DFT results

Q: What does PBEsol give for the CaNi2In2(1 1 0) surface [C2/m] (slab thickness = 11.1 Å)?
A: The density of states within about 0.2 eV of the Fermi energy is 0.674 states/eV per atom.

Q: What does r²SCAN give for the PdAl3(1 0 0) surface [Pnma] (slab thickness = 6.7 Å)?
A: The density of states within about 0.2 eV of the Fermi energy is 0.172 states/eV per atom.

Task: estimate the HSE06 result for the Rh2Pd13(0 0 1) surface [P-1] (slab thickness = 7.6 Å).
Answer: density of states within about 0.2 eV of the Fermi energy 0.507 states/eV per atom, degree of spin polarisation around E_F -62.31 % and largest local spin magnetic moment μ_spin 1.701 μ_B

Q: What does LDA give for a film, in (0001) orientation, of Ti6Bi2N (thickness t ≈ 14 Å (ordered-cell indices), Sb substitution at the outermost Bi sites)?
A: The density of states within about 0.2 eV of the Fermi energy is 1.291 states/eV per atom and the largest local spin magnetic moment μ_spin is 0.000 μ_B.

Task: estimate the HSE06 result for the HfZrPd4In2(11-20) surface [P-6m2] (slab thickness = 6.7 Å).
Answer: density of states within about 0.2 eV of the Fermi energy 0.592 states/eV per atom

Q: What does HSE06 give for the ScRhAu2(1 0 0) surface [I-4m2] (slab thickness = 4.0 Å) (remark: doubtful)?
A: The density of states within about 0.2 eV of the Fermi energy is 0.299 states/eV per atom.

Task: estimate the BEEF-vdW result for Ba2RhNi [R3m].
Answer: density of states within about 0.2 eV of the Fermi energy 0.462 states/eV per atom, Fermi-surface average of v_F 2.977 10⁵ m/s, degree of spin polarisation around E_F 28.94 % and largest local spin magnetic moment μ_spin 0.049 μ_B

Q: What does OFR2 give for Ti3InN [C2/m]?
A: The density of states within about 0.2 eV of the Fermi energy is 0.653 states/eV per atom.

Task: estimate the r²SCAN+rVV10 result for the IrCo2NiGa4(10-10) surface [R-3m] (slab thickness = 3.6 Å).
Answer: density of states within about 0.2 eV of the Fermi energy 0.517 states/eV per atom, degree of spin polarisation around E_F -3.65 % and largest local spin magnetic moment μ_spin 1.906 μ_B

Task: estimate the LDA result for the NiBi4(1 0 0) surface [P4/nbm] (slab thickness = 9.7 Å).
Answer: density of states within about 0.2 eV of the Fermi energy 0.564 states/eV per atom

Q: What does HSE06 give for rutile-type tungsten dioxide (remark: doubtful)?
A: The density of states within about 0.2 eV of the Fermi energy is 0.171 states/eV per atom.

Q: What does HISS give for the TiPt3(1 0 0) surface [I4/mmm] (slab thickness = 5.8 Å)?
A: The density of states within about 0.2 eV of the Fermi energy is 0.567 states/eV per atom.

Task: estimate the r²SCAN+SOC result for the VTc(1 1 0) surface [Pm-3m] (slab thickness = 4.2 Å).
Answer: density of states within about 0.2 eV of the Fermi energy 1.001 states/eV per atom

Task: estimate the HSE06 result for the Nb2Si(1 0 0) surface [I4/mcm] (slab thickness = 12.3 Å).
Answer: density of states within about 0.2 eV of the Fermi energy 0.615 states/eV per atom

Q: What does MS-B86bl give for the SrMgAg5(1 0 0) surface [I-4m2] (slab thickness = 7.2 Å) (remark: doubtful)?
A: The density of states within about 0.2 eV of the Fermi energy is 0.364 states/eV per atom.

Q: What does LDA give for the VMo2(0 0 1) surface [C2/m] (slab thickness = 4.4 Å)?
A: The density of states within about 0.2 eV of the Fermi energy is 1.419 states/eV per atom.

Q: What does HSE06 give for Pt4PdNi5 [P4/mmm]?
A: The density of states within about 0.2 eV of the Fermi energy is 0.361 states/eV per atom, the degree of spin polarisation around E_F is -42.55 % and the largest local spin magnetic moment μ_spin is 1.275 μ_B.

Q: What does PBEsol give for Ir7Rh2 [P-31m]?
A: The density of states within about 0.2 eV of the Fermi energy is 1.012 states/eV per atom.

Task: estimate the HSE06 result for AgCu9 [C2/m].
Answer: density of states within about 0.2 eV of the Fermi energy 0.225 states/eV per atom

Task: estimate the PBEsol+D3(BJ) result for the MgAu4Zn2Al(10-10) surface [R-3m] (slab thickness = 6.5 Å).
Answer: density of states within about 0.2 eV of the Fermi energy 0.334 states/eV per atom

Task: estimate the LDA result for the BaScSi(1 0 0) surface [P4/nmm] (slab thickness = 9.5 Å).
Answer: density of states within about 0.2 eV of the Fermi energy 1.202 states/eV per atom

Q: What does HSE06 give for the L12-ordered AgCu3(1 1 1) surface (slab thickness = 4.3 Å)?
A: The density of states within about 0.2 eV of the Fermi energy is 0.282 states/eV per atom.

Task: estimate the HSE06 result for the (010) surface of Zr2Ti2C3 [C2/m] (8.1 Å film).
Answer: density of states within about 0.2 eV of the Fermi energy 0.431 states/eV per atom

Task: estimate the v2-sregTM result for the (101) surface of Zr2Sn [I4/mcm] (6.6 Å film).
Answer: density of states within about 0.2 eV of the Fermi energy 1.208 states/eV per atom